DFT results

We ran MACE-MPA-0 (machine-learned potential) on Sc3CoCu2 [Cmmm] and found that its arithmetic mean of the Voigt and Reuss shear moduli is 44.97 GPa, its E_VRH is 116.0 GPa and its Poisson's ratio (Voigt–Reuss–Hill average) is 0.289.